Computed values

a free-standing (11-20) film of 8 cation layers cut from wurtzite (P63mc) GaN, bare
functional: PBEsol on r2SCAN+rVV10 geometries
remark: not checked against measurements
surface energy per unit area (mean of both faces): 1.9 J m-2
ΔE vs. bulk WZ (P63mc): 416.2 meV per cation
magnitude of the vacuum-level step across the film: 0.00 eV

initially bare CoSi2(111), ending in a Si-Co-Si trilayer, after adsorbing 24.6 F per nm², 1.10 nm² cell
functional: r2SCAN+rVV10
remark: a rebuilt layer, which a real surface needn't reach; from a provisional projection
average F–Si ICOHP of added F bonded to 1 Si: -8.55 eV
mean ICOBI per F–Si bond, added F with 1 Si neighbors: 0.65

amorphous In-Ga-Zn oxide (In:Ga:Zn = 1:3:6), O atom (bonded to 3 Ga; 2.87 Å from the defect) at an O vacancy holding one H (charge +1; as H on metal; the missing O was bonded to 2 Ga and 2 Zn; nearest metals Ga at 1.8 Å, Ga at 2.3 Å, Zn at 2.3 Å, Zn at 2.5 Å and Zn at 3.2 Å)
functional: r²SCAN
remark: such values missed their lab check; a learned potential made the glass
¹⁷O quadrupolar coupling constant C_Q: 5.78 MHz
quadrupolar asymmetry: 0.17

clean Ir(111), surface Ir atom (bonded to 9 Ir, and to C of the adsorbate; 0.2 Å above the adsorbate-free surface's top heavy atom; one of 2 alike) beside reacted W(CO)6 (split into C4O4W (on Ir) and 2 × CO (on Ir)), coverage 0.98 per nm²
functional: RPBE ΔSCF on r2SCAN+rVV10 geometries
remark: its lab check passed, but had no case like this; other products may be lower
Ir 4f7/2 core-level binding energy (CLBE, Fermi-level reference, aligned to one measured peak): 60.97 eV
Ir 4f7/2 chemical shift referenced to the substrate's own Ir 4f7/2 line: 0.16 eV

CH$_{2}$F$_{2}$/TiN(100), clean surface, coverage 0.86 per nm², intact
functional: r2SCAN+rVV10
remark: the program warned about an electronic state
surface distortion energy: 0.02 eV
deformation energy of the adsorbate: 0.01 eV
interaction energy between the deformed adsorbate and the deformed surface: -0.54 eV
nonlocal dispersion contribution to the adsorption energy: -0.22 eV
change in zero-point vibrational energy on adsorption: 0.03 eV
largest harmonic wavenumber of the adsorbed species: 3149 cm-1

rutile tin(IV) oxide, Sn-site vacancy, charge -2, spin 1, about Ci symmetry, nucleus: Sn with 6 O at 1.93 to 2.12 Å, 2.1 Å from the atom with the most spin, mean of 2 alike
functional: HSE
remark: this charge is never the stable one; the isotropic part lacks core polarization
¹¹⁹Sn isotropic hyperfine parameter: 79.9 MHz
anisotropic part (A∥ − a)/2 of the ¹¹⁹Sn hyperfine interaction: 3.15 MHz

the reaction Mo(OH)Cl* → Mo(OH)* + Cl* on Mo/N-terminated β-Mo2N(001)
functional: harmonic transition-state theory on rev-vdW-DF2
remark: this method missed its lab check on barriers
log10 of the rate constant of the forward reaction in s⁻¹ at 200 °C: 6.0
log10 of the rate constant of the forward reaction in s⁻¹ at 300 °C: 7.4
log10 of the rate constant of the forward reaction in s⁻¹ at 400 °C: 8.4
log10 of the reverse rate constant in s⁻¹ at 300 °C, per site at unit coverages: 9.3

self-trapped holes (peroxide, charge state +2) in amorphous In-Ga-O (In:Ga = 3:1), mean over sites at the top of the valence band
functional: HSE
remark: a learned potential made the glass; not checked against measurements, and a related check on crystals missed
(2+/0) charge transition level below the CBM: 1.16 eV
(2+/0) charge transition level above the VBM: 1.11 eV

gaseous SnMe3(SiH3), name: trimethyl(silyl)tin
functional: ωB97M-V without VV10//ωB97X-D3(BJ)
remark: not checked against measurements
mean static electronic polarizability ⟨α⟩: 16.8 Å^3

pristine (0001) facet of β-phase Si$_{3}$N$_{4}$, surface Si atom (bonded to 3 N, and to C of the adsorbate; 0.1 Å below the adsorbate-free surface's top heavy atom) beside reacted CH4 (split into CH3 (on Si) and H (on N)), coverage 0.67 per nm²
functional: r2SCAN on r2SCAN+rVV10 geometries
remark: the surface is metastable, as it has a lower form; other products may be lower
Si Bader charge (ground state): 2.98 e
atoms-in-molecules (AIM) charge on Si with the core vacancy present and its charge counted: 2.66 e

oxygen vacancy in amorphous In–Ga–Zn–O (In:Ga:Zn = 10:1:1), mean over sites
functional: HSE06 (relaxed in HSE06)
remark: a learned potential made the glass; not checked against measurements
lowest single-step vacancy migration energy, charge state +2: 0.50 eV

single Mo adatom on Cu(111) with Bi in a quarter of its top layer
functional: r2SCAN+rVV10
remark: functionals disagree on its spin; the added element's arrangement is assumed
d$_{TS}$(ad–Cu), shortest, lowest-barrier hop: 2.45 Å
saddle-point height over the outermost atom of the clean surface, lowest-energy hopping path: 1.21 Å
Bader charge at the saddle point of the lowest-barrier hop: 0.41 e
unsigned Hirshfeld spin moment of the adatom in the transition state for the easiest hop: 3.78 μ_B